DFT results

PBEsol run on MnFe3Ni4 in P2/m, monoclinic, biaxially strained by -1.5% in the (001) plane (remark: doubtful) finished: strain energy Es = 6.895 meV/atom
optB88-vdW run on HfNbN2 in P-6m2, hexagonal finished: mean atomic volume = 12 Å3/atom
r2SCAN run on TaWB4 in P-6m2, hexagonal finished: average DOS within approximately ±0.4 eV of the Fermi level = 0.216 states/eV per atom
PET-OMAD-S (machine-learned potential) run on GeSi3 in R3m, rhombohedral, under 1 GPa pressure finished: wavenumber of the lowest-lying optical phonon at the Brillouin zone centre (negative if imaginary) = 82.27 cm⁻¹
LDA run on InGa3N3Sb in P3m1, trigonal finished: mean atomic volume = 15 Å3/atom
PBE+U run on Li3V3TiO8 in P21/c, monoclinic finished: a-axis length = 6.025 Å, cell length b = 5.988 Å, lattice parameter c = 10.33 Å, conventional unit cell angle β = 125.1 deg
LDA run on Ge2Si in Pmn21, -3% uniaxial strain along [001] finished: mean atomic volume = 21 Å3/atom
r2SCAN+rVV10 run on Ge2OF2 in C2/m, monoclinic, biaxially strained by -1.5% in the (001) plane finished: mean atomic volume = 15 Å3/atom